Calculated properties

HSE06@PBE predicts that Se_{S}× in a sheet of WSSe (biaxial strain ε_∥ = -1%, cell size 36 atoms) has a computed widest gap in the density of states around E_F of 2.265 eV and a computed HOMO-LUMO gap of 2.265 eV. GGA-PBE predicts that scandium aluminate (#155) (remark: doubtful) has a m_e* of 1.88 mₑ. GGA-PBE gives Hg_{Al} in In₂Ga₃AlAs₆ (#156) (on 1 of 4 sublattice sites) a substitutional energy of 1.71 eV. LDA gives a (001) slab of hafnium oxysulfide (#198) (11.3 Å thick) (remark: doubtful: it includes the strain energy of another functional's geometry) a surface energy σ of 1.87 J/m². GGA-PBEsol predicts that a (100) slab of lanthanum ditelluride (#28) (20.3 Å thick) has a mean NN distance of 3.159 Å, a film thickness (nucleus to nucleus) of 18.36 Å and a shortest interatomic distance d_min of 3.064 Å. GGA-PBE predicts that the (0001) surface of D019 MoCo3 (P63/mmc) (8.2 Å film) has a computed bandgap energy of 0.00 eV. GGA-PBE predicts that Cd_{In} (site 3 of 3) in InGaP₂ (#156) (on 1 of 9 sublattice sites) has a lattice parameter a of 4.048 Å, a unit-cell edge length c of 19.96 Å, an average bond length at the dopant site (4 nearest neighbors) of 2.534 Å and a change in cell volume per atom of -0.331 %. GGA-PBEsol gives TaVNbWO₈ (#44) a mean atomic volume of 10.9 Å³ per atom. mBJ gives Mg₆S₅Se (#156) a computed widest gap in the density of states around E_F of 4.246 eV and a computed HOMO-LUMO gap of 4.246 eV. LDA gives Ti2CN (R-3m) a DOS within ~0.4 eV of E_F of 0.311 states/eV per atom. PBE+D3(BJ) gives WPBr (#160) (remark: without LO-TO splitting) an ω_max(Γ) of 398 1/cm. LDA predicts that a neutral Pt vacancy (site 3 of 3) in Pt3SSe5 (P3m1) (36-atom cell) has a DOS within ~0.4 eV of E_F of 0.354 states/eV per atom. PBEsol+D3(BJ) gives Al₂B₂As₃Sb (#8) (remark: doubtful: it includes the strain energy of another functional's geometry) a formation energy per atom of 0.06 eV per atom. r²SCAN predicts that a (010) slab of In₃GaSb₄ (#8) (9.3 Å thick) has a computed E_g^dir of 1.000 eV. r²SCAN gives a (101) slab of AgAu (#123) (11.7 Å thick) a work function φ of 4.74 eV. In the lab, In (tetragonal, I4/mmm) shows a bulk modulus of 41.1 GPa (298 K). GGA-PBEsol predicts that In (Fm-3m) has a bulk modulus B_0 of 44 GPa. GGA-PBE predicts that FeNi2GaN (P4/mmm) has a mean atomic volume of 10.9 Å³ per atom. r²SCAN gives a (110) slab of PdNiGe₂ (#25) (7.3 Å thick) a work function φ of 4.74 eV. B3LYP gives Al₃InN₄ (#47) a computed bandgap energy of 4.48 eV. r²SCAN predicts that the (11-20) surface of CuZnSTe (R3m) (3.8 Å film) has a surface energy σ of 0.41 J/m². GGA-PBE gives the (001) surface of orthorhombic NiGe (Pnma) (8.8 Å film) a surface energy σ of 1.38 J/m². Experimentally, InP (F-43m) has an electron affinity of 4.4 eV (300 K). vdW-DF-cx predicts that a (10-10) slab of wurtzite indium(III) phosphide (#186) (10.8 Å thick) has an electron affinity of 4.25 eV. PBE+D3(BJ) predicts that Nb substituting for Hf in HfZrS3Te (P3m1) (1 in 4) has a substitutional energy of 2.26 eV. r²SCAN gives the (11-20) surface of IrCu (R-3m) (8.0 Å film) a surface energy σ of 2.47 J/m².